DFT results

1. layered h-ZnO (constrained flat) with 8.33 cat.% Li and charge-compensating oxygen vacancies (4.17% of O sites), fully relaxed Zn44Li4O46 supercell, one special quasi-random structure: r2SCAN+rVV10 effective coordination number of Zn 4.3, mean bond length of Zn 2.016 Å, effective coordination number of Li 3.9, mean bond length of Li 1.979 Å, effective coordination number of O 4.5, mean bond length of O 2.014 Å
2. clean hexagonal La2O3(0001) slab, ordered monolayer of the sulfonic acid C4H10O3S (R-SO3H → RSO3* + H*, R = butyl, H* on a surface anion): BEEF-vdW on rev-vdW-DF2 geometries (remark: not checked against measurements; a small difference, which magnifies errors; at one density or more, includes a rearrangement of the surface) reaction energy per added molecule (on going from 2.99 to 3.74 per nm², negative if favourable) -2.6 eV, reaction energy per added molecule (on going from 3.74 to 4.99 per nm², negative if favourable) 0.5 eV
3. diamond-cubic Ge [Fd-3m], Bi on Ge's site next to C on Ge's site, net spin 0 μB at charge +1 and 1 μB at charge 0: HSE06 (remark: such energies were too low in their lab check) vertical photoionization energy (electron release from charge 0) 0.66 eV, vertical emission energy if radiative (hole capture at charge 0) 0.13 eV
4. gallium arsenide [No. 216], S substituting for As at the Ga-core vacancy-type Frank partial dislocation, (111) stacking fault bounded by a 1/3⟨111⟩ partial running along ⟨110⟩, minimum-energy core found, linear defect density 1 per 16.0 Å: r²SCAN distance from S to its nearest atom (at the core, charge +1) 2.40 Å, Löwdin charge of S (at the core, charge +1) -0.08 e, distance of its best site from the core's centre (charge +1) 3.7 Å, excess Voronoi volume of its best site in the clean core (charge +1) -5.3 %